1. gaseous Sn(allyl)Me3⁻, doublet, anion of: (allyl)trimethyltin: ωB97X-D3(BJ) (remark: the ion is at best metastable) minimum Sn–C distance between central atom and ligand 2.182 Å, largest Sn–C separation between centre and ligand 4.029 Å, smallest ∠(C–Sn–C) 96 °, ∠(C–Sn–C)_max 101 °, smallest C-Sn-allyl angle 79 degrees, largest C-Sn-allyl angle 174 degrees
2. amorphous In-Ga-Zn-O (In:Ga:Zn = 4:1:1), In atom (bonded to 6 O; 3.78 Å from the defect) at interstitial H (charge +1; as a hydroxyl; nearest metals Zn at 2.5 Å, In at 2.6 Å, Ga at 2.6 Å, In at 2.7 Å and In at 3.0 Å): r²SCAN (remark: not checked against measurements; a learned potential made the glass; without the cell's charged background, about 0.2 eV higher per unit of positive charge; with the core hole its sign may differ) initial-state In 1s core-level binding energy shift relative to the In average in the defect-free film 0.19 eV, initial-state In 1s core-level binding energy shift relative to the same atom in the defect-free structure 0.00 eV